When Ga2Bi2S5 (space group P-3m1) is calculated with MACE-MPA-0 (machine-learned potential) (remark: doubtful: it includes the strain energy of another functional's geometry), the formation energy from the elements is -0.35 eV per atom. When Al1 Ga1 In5 P7 (space group R3m) is calculated with DFT (PBEsol), the average volume per atom is 23.9 Å3/atom. We ran PBEsol+SOC on Mn1 Pt2 Ti1 (space group P4/mmm) and found that its electronic DOS in a window of about ±0.2 eV centered on the Fermi energy is 0.726 states/eV per atom, its largest local magnetic moment (spin contribution) is 2.926 μB and its max. abs. orbital moment on a single atom is 0.040 μB. We ran r2SCAN+D3(BJ)-ATM on Ba2 Pd2 Pt2 Sb3 (space group I-4m2) and found that its electronic DOS in a window of about ±0.2 eV centered on the Fermi energy is 0.377 states/eV per atom.